Crystal & Case & Method & Remark & Segregation energy from the tenth atomic layer to the second atomic layer (negative if favourable) [eV] & Segregation energy from the tenth atomic layer to the fourth atomic layer (negative if favourable) [eV] & Segregation energy from the tenth atomic layer to the sixth atomic layer (negative if favourable) [eV] & Segregation energy from the tenth atomic layer to the eighth atomic layer (negative if favourable) [eV] \\
\hline
H-covered GaP(001)-2×2 & neutral Be atom on Ga's site, one H on each dimer, 1.18 nm² cell & RPBE//r²SCAN+rVV10 & r2SCAN+rVV10 missed its lab check; may include the trapping of the dopant's carrier & 0.28 & -0.18 & -0.02 & -0.04 \\